Calculated properties

According to r2SCAN meta-GGA, Y3GaN in Pm-3m has a net magnetization of 0.00 Bohr magnetons per atom.
According to Boltzmann equation in r²SCAN, InV2O5 in Cmcm (remark: without scattering by electrons or spins; metallic, and in good metals electrons carry most of the heat; the lattice part leaves out scattering by electrons, so may be too high) has a maximum-to-minimum directional phonon thermal conductivity ratio at 300 K from the r²SCAN functional of 1.42, a smallest principal value of the lattice thermal conductivity tensor at 300 K calculated with the r²SCAN functional of 3.74 W/mK and a directionally averaged lattice thermal conductivity κL at 300 K from the r2SCAN phonon BTE of 4.48 W/mK.
At the r2SCAN meta-GGA level, NaGe2N3 in Cmc2_1 shows a volume of 12.2 Å3/atom.
At the HSE06 hybrid DFT level, Ba3CrO6 in Cmc2_1 shows a calculated bandgap energy of 1.85 eV.
According to r2SCAN meta-GGA, Sn3GeO5 in P2_1 has a bulk modulus of 37 GPa.
At the r2SCAN meta-GGA level, SrMgPt in Pnma shows a root-mean-square band velocity at EF of 6.39 10⁵ m/s, an unscreened plasma frequency along a of 3.73 eV, an ωp,b of 4.06 eV and a plasma frequency ωp along c of 3.36 eV.
At the r2SCAN meta-GGA level, Ti2NbHg in P4/mmm shows a volume of 18.1 Å3/atom.
When SnO2 (P42/mnm) is measured, the thermal conductivity is 30.3 W/(m K) (ceramic, 311 K, 98% SnO2, bulk density 6.62 g/cm3). At the Boltzmann equation in r²SCAN level, cassiterite (SnO2) shows a coherence fraction κC/(κP + κC) at 300 K from r2SCAN BTE calculations of 0.33 %, a highest-to-lowest directional ratio of lattice thermal conductivity κl at 300 K obtained by solving the BTE with r2SCAN force constants of 1.52, a minimum principal component of κph(300 K) from the BTE at the r²SCAN level of 39.25 W/mK, a mean relative phonon linewidth at 300 K (BTE, r2SCAN) of 0.67 % and an average κL (r2SCAN, 300 K) of 46.1 W/mK.
According to an optimally tuned hybrid (PBE-based, with a spin-orbit correction), CaLu2O4 in Pnma has a calculated energy difference ΔEg between the smallest direct and fundamental band gaps using the optimally tuned (OT) hybrid of 0.00 eV.
At the r2SCAN meta-GGA level, BaTb2O4 in Pnma shows a formation enthalpy of -3.58 eV atom⁻¹.
At the r²SCAN+rVV10 level, InAs2Te in P4/mmm shows a bulk modulus of 69 GPa.
At the r2SCAN meta-GGA level, Cs2V5O13 in I4mm shows a largest local moment of 0.53 Bohr magnetons, a magnetization of 0.00 T and a FM stabilisation energy against the most favourable competing order of -12 meV per magnetic atom.